We ran r2SCAN+rVV10 on Ga2SeS2 (No. 109) (temperature: 300 K) and found that its phonon thermal conductivity in the a direction inside one 100 nm grain is 2.3 W m-1 K-1, its phonon thermal conductivity in the b direction inside one 100 nm grain is 2.3 W m-1 K-1 and its lattice thermal conductivity along the c axis within a single 100 nm grain is 1.7 W m-1 K-1.
When Zn2ScSbO6 (R3) (at 600 K) is calculated with DFT-r2SCAN, the phonon thermal conductivity in the a direction inside one 100 nm grain is 2.1 W m-1 K-1, the phonon thermal conductivity in the b direction inside one 100 nm grain is 2.1 W m-1 K-1 and the lattice thermal conductivity along the c axis within a single 100 nm grain is 2.1 W m-1 K-1.
When Cu3TaSe3S (No. 160) (temperature: 600 K) is calculated with DFT-r2SCAN, the phonon thermal conductivity in the a direction inside one 100 nm grain is 1.6 W m-1 K-1, the phonon thermal conductivity in the b direction inside one 100 nm grain is 1.6 W m-1 K-1 and the lattice thermal conductivity along the c axis within a single 100 nm grain is 1.5 W m-1 K-1.
We ran DFT-r2SCAN on scheelite-type SmAsO4 (temperature: 300 K) and found that its phonon thermal conductivity in the a direction inside one 100 nm grain is 6.2 W m-1 K-1, its phonon thermal conductivity in the b direction inside one 100 nm grain is 6.2 W m-1 K-1 and its lattice thermal conductivity along the c axis within a single 100 nm grain is 4.6 W m-1 K-1.
When ordered Sn0.75Ge0.25S (No. 6) (temperature: 300 K) is calculated with r2SCAN+rVV10, the phonon thermal conductivity in the a direction inside one 100 nm grain is 1.2 W m-1 K-1, the phonon thermal conductivity in the b direction inside one 100 nm grain is 3.2 W m-1 K-1 and the lattice thermal conductivity along the c axis within a single 100 nm grain is 0.75 W m-1 K-1.
When Ba2SiN2 (No. 64) (temperature: 300 K) is calculated with DFT-r2SCAN (remark: metallic, and in good metals electrons carry most of the heat; the lattice part leaves out scattering by electrons, so may be too high), the phonon thermal conductivity in the a direction inside one 100 nm grain is 1.8 W m-1 K-1, the phonon thermal conductivity in the b direction inside one 100 nm grain is 1.4 W m-1 K-1 and the lattice thermal conductivity along the c axis within a single 100 nm grain is 1.2 W m-1 K-1.
When CoMnO4 (No. 26) (temperature: 600 K) is calculated with r2SCAN+U+rVV10, the phonon thermal conductivity in the a direction inside one 100 nm grain is 50 W m-1 K-1, the phonon thermal conductivity in the b direction inside one 100 nm grain is 45 W m-1 K-1 and the lattice thermal conductivity along the c axis within a single 100 nm grain is 1.4 W m-1 K-1.
We ran DFT-r2SCAN on LaAsO3 (No. 14) (temperature: 600 K) and found that its phonon thermal conductivity in the a direction inside one 100 nm grain is 1.2 W m-1 K-1, its phonon thermal conductivity in the b direction inside one 100 nm grain is 1.9 W m-1 K-1 and its lattice thermal conductivity along the c axis within a single 100 nm grain is 1.9 W m-1 K-1.
When triple perovskite Ba3CoTa2O9 (temperature: 600 K) is calculated with r2SCAN+U, the phonon thermal conductivity in the a direction inside one 100 nm grain is 2.7 W m-1 K-1, the phonon thermal conductivity in the b direction inside one 100 nm grain is 2.7 W m-1 K-1 and the lattice thermal conductivity along the c axis within a single 100 nm grain is 2.2 W m-1 K-1.
When Sr4PbI4 (C2/m) (at 300 K) is calculated with r2SCAN+rVV10, the phonon thermal conductivity in the a direction inside one 100 nm grain is 0.46 W m-1 K-1, the phonon thermal conductivity in the b direction inside one 100 nm grain is 0.98 W m-1 K-1 and the lattice thermal conductivity along the c axis within a single 100 nm grain is 0.61 W m-1 K-1.
We ran DFT-r2SCAN on BaGeN2 (No. 64) (temperature: 600 K) and found that its phonon thermal conductivity in the a direction inside one 100 nm grain is 2.2 W m-1 K-1, its phonon thermal conductivity in the b direction inside one 100 nm grain is 0.90 W m-1 K-1 and its lattice thermal conductivity along the c axis within a single 100 nm grain is 1.9 W m-1 K-1.
When PrCrO3 (Pnma) (at 600 K) is calculated with r2SCAN+U, the phonon thermal conductivity in the a direction inside one 100 nm grain is 2.8 W m-1 K-1, the phonon thermal conductivity in the b direction inside one 100 nm grain is 2.8 W m-1 K-1 and the lattice thermal conductivity along the c axis within a single 100 nm grain is 2.9 W m-1 K-1.
We ran DFT-r2SCAN on Li2ZnGeS4 (No. 7) (temperature: 600 K) and found that its phonon thermal conductivity in the a direction inside one 100 nm grain is 2.7 W m-1 K-1, its phonon thermal conductivity in the b direction inside one 100 nm grain is 2.2 W m-1 K-1 and its lattice thermal conductivity along the c axis within a single 100 nm grain is 2.3 W m-1 K-1.
When La2NHTe (No. 119) (temperature: 300 K) is calculated with DFT-r2SCAN, the phonon thermal conductivity in the a direction inside one 100 nm grain is 5.1 W m-1 K-1, the phonon thermal conductivity in the b direction inside one 100 nm grain is 5.1 W m-1 K-1 and the lattice thermal conductivity along the c axis within a single 100 nm grain is 1.8 W m-1 K-1.
When InAl2N3 (No. 9) (temperature: 600 K) is calculated with DFT-r2SCAN, the phonon thermal conductivity in the a direction inside one 100 nm grain is 11 W m-1 K-1, the phonon thermal conductivity in the b direction inside one 100 nm grain is 8.6 W m-1 K-1 and the lattice thermal conductivity along the c axis within a single 100 nm grain is 12 W m-1 K-1.
We ran DFT-r2SCAN on YCuO3 (No. 62) (temperature: 300 K) and found that its phonon thermal conductivity in the a direction inside one 100 nm grain is 3.9 W m-1 K-1, its phonon thermal conductivity in the b direction inside one 100 nm grain is 9.6 W m-1 K-1 and its lattice thermal conductivity along the c axis within a single 100 nm grain is 5.8 W m-1 K-1.